Q: What does r2SCAN meta-GGA give for a Zn atom (with a share of the trapped electrons; neighbours O at 1.94, 1.98 and 2.09 Å; nearest metal In at 2.59 Å; 1.91 Å from the defect) at an O vacancy (charge 0; the missing O was bonded to 2 In, 1 Ga and 1 Zn; nearest metals In at 1.8 Å, Zn at 1.9 Å, In at 2.3 Å, Zn at 3.2 Å and Ga at 3.2 Å) in a-InGaZnO (In:Ga:Zn = 1:3:2) (remark: not checked against measurements; a learned potential made the glass; includes a lasting rearrangement of the glass; with the core hole its sign may differ)?
A: The ΔEB(Zn 1s, initial state) with respect to the pristine-film Zn average is 0.47 eV and the ΔEB(Zn 1s, initial state) with respect to the same site in the defect-free cell is 0.33 eV.

Task: estimate the r2SCAN+rVV10 result for the reaction Ti-O + NH3 → Ti-NH2 + H-O of one molecule with one Ti-O bond in glassy TiSi2O6 (at one 1.82 Å bond selected for a low transition-state energy, attacked Ti coordinated by 6 O, leaving O by 1 Si and 1 Ti, Ti–O–Si angle 140°) (remark: this method missed its lab check on reaction energies; a learned potential made the glass; other bonds change too; the search is unsure in glasses with a metal; the attacked bond doesn't fully break).
Answer: ΔrG at 25 °C and gas partial pressures of 1 bar each 0.01 eV, ΔrG at 400 °C and gas partial pressures of 1 bar each 0.68 eV and ΔrG at 900 °C and gas partial pressures of 1 bar each 1.51 eV

Q: What does DFT (PBEsol) give for ZB GaN containing 4.17% beryllium and 4.17% hafnium (cation basis) (stress-free, Ga44Be2Hf2N48 SQS supercell, one configuration) (remark: not checked against measurements)?
A: The relative energy with respect to the wurtzite phase is 22.2 meV per formula unit.

Q: What does ωB97M-V//ωB97X-D3(BJ) give for the gas-phase dissociation WF6(thf)⁻ (in loosely held pieces) → WF6⁻ + THF (thf: tetrahydrofuran) (remark: not checked against measurements)?
A: The dissociation energy (T = 0 K) is 0.31 eV.

Q: What does DFT (PBEsol) give for the band of the scissor of SiH2 bonded to two O (one mode per cell) at the reacting site after the step O-SiH2(NHtBu)* + H2O → O-SiH2(OH)* + tBuNH2 (earlier: SiH2(NHtBu)2 binds at O-H and loses NHtBu as tBuNH2) on amorphous InGaZnO4 surface model (OH coverage = 6.9 nm⁻²) (A_cell = 1.2 nm²) (remark: not checked against measurements; one small patch, and a learned potential made the glass; the product may have lower forms)?
A: The absolute IR intensity A per cell (E-field perpendicular to the surface) is 6.5 km/mol.

Task: estimate the HSE06 hybrid DFT result for C on O's site next to Mg on Zr's site in monoclinic ZrO2 (P21/c) (charge -1, spin 1/2, on the O site with 3 Zr at a mean 2.09 Å, about C1 symmetry, nucleus: O with 3 Zr at 2.04 to 2.13 Å, 2.81 Å from the atom with the most spin) (remark: this charge is never the stable one; the sign means little, as η is near 1).
Answer: nuclear quadrupole coupling constant of ¹⁷O 0.88 MHz and asymmetry parameter η 0.92

Q: What does B3LYP-D4/C-PCM give for the reaction of H3PO4 with Zr(OH)3–OZr(OH)3 (model compound for ZrO2) that cleaves the Zr–O linkage in aqueous solution (with 4 extra explicit water molecules and 1 M etchant, route where the new group first attaches to the metal) (remark: this method missed its lab check; a lower path may exist; the metal has fewer neighbors than in many solids, so may react far more easily than its film; the metal may hold too few waters; ωB97M-V's barriers on metals are below measured ones; forms with a further bridge, which can be much lower, were left out)?
A: The increase in Gibbs energy at 25 °C across the pair of points setting the barrier in ωB97M-V is 37.7 kJ/mol.

Task: estimate the PW6B95-D3(BJ)//ωB97X-D3(BJ) result for the gas-phase protolysis TaH3Cp2 + CH3SH → TaH2(CH3S)Cp2 + H2 (remark: the same calculation in ωB97M-V missed its lab check on activation energies).
Answer: H(TS) − H(separated reactants) at 298 K on the singlet (S = 0) surface 106.4 kJ/mol

Task: estimate the r2SCAN on HSE06 geometries result for Al on La's site next to Y on La's site in hexagonal La2O3 (P-3m1) (charge +1, spin 1/2, about C1 symmetry, nucleus: O with 1 Y at 2.30 Å, 3 La at 2.41 to 2.50 Å and 1 O at 2.47 Å, 2.47 Å from the atom with the most spin) (remark: a lower, rearranged state exists; in a test radical the isotropic part was over 25% off the all-electron value).
Answer: isotropic ¹⁷O hyperfine constant A_iso -45.8 MHz and anisotropic ¹⁷O hyperfine coupling constant b (A∥ = a + 2b) -37.4 MHz

Task: estimate the r2SCAN meta-GGA result for H interstitial at the In-core Lomer dislocation in InP (No. 216) (Burgers vector 1/2⟨110⟩, line along ⟨110⟩, glide plane (001), core structure: 5/7 ring, one defect per 16.7 Å of line) (remark: this method missed its lab check in Si; includes the potential of a charged line, which depends on the cell; the crystal between the cell's cores is strongly sheared).
Answer: dislocation binding energy for a Fermi level 0.37 eV above the valence band maximum, positive if attractive 1.19 eV and dislocation binding energy for a Fermi level 0.61 eV above the valence band maximum, positive if attractive 1.19 eV

Task: estimate the HSE06 hybrid DFT result for the B-Al pair (B_Si–Al_Si) in 3C-SiC (No. 216) (3C polytype, charge -1, spin 1/2, about Cs symmetry, nucleus: Si with 4 C at 1.88 to 1.90 Å, 1.89 Å from the atom with the most spin, mean of 2 alike).
Answer: site spin magnetisation (Voronoi-cell integration) 0.005 electrons, PAW-sphere s spin population of the atom -0.002 electrons, site-projected net spin of p character (PAW sphere) -0.004 electrons and Nd↑ − Nd↓ in the atom's PAW sphere 0.008 electrons

Task: estimate the r2SCAN meta-GGA result for an O atom (bonded to 2 In and 1 Ga; to 3 In and 1 Ga without the defect; 3.73 Å from the defect) at interstitial H (charge -1; as a hydroxyl; nearest metals Ga at 2.3 Å, In at 2.5 Å, In at 2.5 Å, In at 2.8 Å and Ga at 3.1 Å) in amorphous oxide of In and Ga in the atomic ratio 1:2 (remark: such values missed their lab check; a learned potential made the glass; metals trap two of the electrons, and in HSE06 such forms are almost never as stable as charge +1; includes a lasting rearrangement of the glass).
Answer: ¹⁷O quadrupolar coupling constant C_Q 4.34 MHz and electric field gradient asymmetry parameter 0.46

Task: estimate the HSE06-D3(BJ)//r2SCAN+rVV10 result for the ligand transfer F* + AlCl(CH3)2 → Cl* + AlF(CH3)2, which hands Cl to a top Mg atom (originally bonded to 5 F) on (110) surface of MgF2 (A = 1.58 nm² per surface cell) (remark: not checked against measurements; the ligand ends on another atom).
Answer: reaction energy from the separated reactants to the separated products 0.08 eV

Task: estimate the ωB97X-D3(BJ) result for the gas-phase oxidative addition WCp2 + GeH4 → WH(GeH3)Cp2.
Answer: S(products) − S(reactants) at 298 K and 1 bar -162.6 J/(mol K) and ΣZPE(products) − ΣZPE(reactants) 15.3 kJ/mol

Q: What does LAK on r2SCAN geometries give for an In atom (bonded to 6 O; 2.73 Å from the defect) at an O vacancy holding one H (charge -1; as H on metal; the missing O was bonded to 3 In and 1 Ga; nearest metals Ga at 1.7 Å, In at 2.0 Å, In at 2.4 Å, In at 2.7 Å and In at 2.9 Å) in amorphous In-Ga oxide (In:Ga = 1:1) (remark: such values missed their lab check, which had only other elements; a learned potential made the glass; the structure isn't a minimum in HSE06; it may ionize in a larger cell; metals trap two of the electrons, and in HSE06 such forms are almost never as stable as charge +1)?
A: The ¹¹⁵In quadrupolar coupling constant C_Q is -196 MHz.

Q: What does DD-RSH-CAM give for Cu incorporated on the Ga sublattice (Cu_Ga) in GaAlSb2 (No. 115) (alloy with an ordered atomic arrangement) (remark: this method missed its lab check)?
A: The maximum stable charge state is 0.00 e and the lowest stable charge state q is -2 e.

Task: estimate the PBEsol on r2SCAN geometries result for Be migration by the vacancy mechanism in Mo3Si (Pm-3n) (on Mo's site, paired with a vacancy of Mo) (remark: not checked against measurements; an upper bound; activation energies built on it missed their lab check).
Answer: migration energy for three-dimensional diffusion 1.48 eV and highest saddle-point energy for solute jumps, relative to the most stable solute–vacancy pair 0.46 eV

Task: estimate the DFT (PBEsol) result for a periodically ordered alloy containing 1 B_Al per 2 Al lattice sites in AlN (No. 186) (wurtzite-type AlBN2, charge-neutral Cm cell, B ordered in full (0001) layers, (10-10)[-12-10] shear with the remaining stresses relaxed to zero) (remark: the cell distorts with no load, and only one orientation of that was followed; B has broken a bond, so the cell is no longer wurtzite).
Answer: true shear stress at a shear strain of 1.4% 1.23 GPa, true shear stress at a shear strain of 3.5% 2.83 GPa, true shear stress at a shear strain of 7% 4.79 GPa, true shear stress at a shear strain of 10.5% 5.91 GPa, true shear stress at a shear strain of 12.2% 6.15 GPa and true shear stress at a shear strain of 14% 6.19 GPa

Q: What does r2SCAN meta-GGA give for a Ga atom (bonded to 4 O; 3.25 Å from the defect) at an O vacancy (charge +2; the missing O was bonded to 1 In, 1 Ga and 1 Zn; nearest metals Ga at 1.9 Å, Zn at 2.0 Å, In at 2.6 Å, Ga at 3.3 Å and Ga at 3.3 Å) in a-InGaZnO (In:Ga:Zn = 2:1:2) (remark: such values missed their lab check; a learned potential made the glass; includes a lasting rearrangement of the glass)?
A: The NQCC C_Q for Ga-71 is 17.2 MHz and the electric field gradient asymmetry parameter is 0.10.

Task: estimate the HSE06 hybrid DFT result for the H-Sn pair (H_i–Sn_Ge) in zinc blende SiGe (an ordered alloy, charge 0, spin 1/2, about C3v symmetry, nucleus: Sn with 4 Si at 2.55 to 2.85 Å, part of the defect and with the most spin) (remark: this charge is never the stable one; sensitive to the k-mesh).
Answer: site spin magnetisation (Voronoi-cell integration) 0.262 electrons, PAW-sphere s spin population of the atom 0.036 electrons and site-projected net spin of p character (PAW sphere) 0.150 electrons

Q: What does ωB97M-V/SMD//B3LYP-D4 give for the aqueous cleavage of the Si-O bond of Si((CH2)3NH2)(OH)2-OSiH3 (a cluster model of a low-k film or a silane's monolayer) by acid hydrolysis with H3O⁺ (3 added explicit waters, c(etchant) = 1 mol/L, associative path instead of the lowest path located) (remark: this method missed its lab check)?
A: The ΔG‡(25 °C, largest rise from reactants or any earlier minimum) is 90.9 kJ/mol.

Q: What does LAK on r2SCAN geometries give for an O atom (bonded to 2 Ga and 1 Zn; 3.51 Å from the defect) at an O vacancy (charge +2; the missing O was bonded to 3 Ga; nearest metals Ga at 2.5 Å, Ga at 3.3 Å, Zn at 3.3 Å, Zn at 3.4 Å and Ga at 3.5 Å) in amorphous oxide of Ga and Zn in the atomic ratio 2:1 (remark: such values missed their lab check; a learned potential made the glass; includes a lasting rearrangement of the glass)?
A: The ¹⁷O quadrupolar coupling constant C_Q is 5.53 MHz.

Q: What does r2SCAN+rVV10 give for the band of the bend of NH bonded to two Si (2 modes per cell) at the reacting site before the step Ru(chd)(CO)3 → Ru(chd)(CO)2* + CO (chd = 1,3-cyclohexadiene) on β-Si3N4(0001) with 6.0 NH2 and 6.0 NH per nm² (1.5 nm² cell) (remark: such values missed their lab check in r2SCAN+rVV10)?
A: The lower end of the band's harmonic frequency range is 1210 cm⁻¹, the maximum harmonic wavenumber among the band's modes is 1227 cm⁻¹, the harmonic frequency (E ⊥ surface) is 1226 cm⁻¹ and the ν̃_harm for in-plane polarised light is 1215 cm⁻¹.

Q: What does RPBE//r2SCAN+rVV10 give for the reaction Cl* + SiH3* → SiH3Cl (ligand's removal by a reducing agent's fragment; following SiH3Cl → SiH3* + Cl*; the grafted Si is bonded to one Al of the surface) on bare Al(111) (1.10 nm² cell) (remark: not checked against measurements; its electronic state is in doubt)?
A: The reaction energy to the adsorbed products, before desorption is 0.28 eV and the energy required to desorb the gaseous product is -0.11 eV.